Calculated properties

Q: What does r2SCAN+rVV10 give for C14H18N2O5 in #2?
A: The average electron effective mass is 4.50 m0.